Calculated properties

At the transition-state theory on r²SCAN+rVV10 level, the reaction SiH3Cl(g) → SiH3* + Cl* (dissociative adsorption) at two neighbouring atoms of a step's edge (bare Si and bare Si) on otherwise H-covered Si(001)-2×1 with unrebonded SB steps (4.73 nm² cell) (remark: this method missed its lab check on barriers; a spin crossing wasn't calculated) shows a log10 of the rate in s⁻¹ per unoccupied site for gas-phase reactant at 1 Torr crossing the barrier at 400 °C of 0.7, a log10 of the rate in s⁻¹ per unoccupied site for gas-phase reactant at 1 Torr crossing the barrier at 600 °C of 1.0, a log10 of the rate in s⁻¹ per unoccupied site for gas-phase reactant at 1 Torr crossing the barrier at 800 °C of 1.3, a log10 of the rate in s⁻¹ per unoccupied site for gas-phase reactant at 1 Torr crossing the barrier at 1000 °C of 1.4, a log k (base 10, s⁻¹) referenced to the adsorbed state, T = 400 °C of 9.0 and a log k (base 10, s⁻¹) referenced to the adsorbed state, T = 600 °C of 9.6.

At the transition-state theory on rev-vdW-DF2//r²SCAN+rVV10 level, the reaction O-H* + TaCl5 → O-TaCl4* + HCl (first ligand exchange) on hydroxylated α-cristobalite SiO<sub>2</sub>(101) with 4.9 single silanols per nm² (1.63 nm² surface cell) (remark: r2SCAN+rVV10 missed its lab check on barriers; the products lie above the transition state) shows a log10 of the rate in s⁻¹ per unoccupied site for gas-phase reactant at 1 Torr crossing the barrier at 200 °C of 4.1, a log10 of the rate in s⁻¹ per unoccupied site for gas-phase reactant at 1 Torr crossing the barrier at 300 °C of 3.4, a log10 of the rate in s⁻¹ per unoccupied site for gas-phase reactant at 1 Torr crossing the barrier at 400 °C of 2.8, a log k (base 10, s⁻¹) referenced to the adsorbed state, T = 100 °C of 6.6, a log k (base 10, s⁻¹) referenced to the adsorbed state, T = 200 °C of 7.8 and a log k (base 10, s⁻¹) referenced to the adsorbed state, T = 300 °C of 8.6.